Task: estimate the DFT (r2SCAN) result for a tantalum-on-carbon substitution in 4H-SiC [P6_3mc] (4H polytype, quasi-cubic (k) C site, charge +3, Ta relaxed off the site, like an interstitial beside a vacancy).
Answer: d(Ta–Si) for the 4th closest Si atom among the neighbours of Ta and of its initial site 3.13 Å and Ta–Si bond-stretching force constant (4th closest Si atom among the neighbours of Ta and of its original site) 0.0 eV/Å²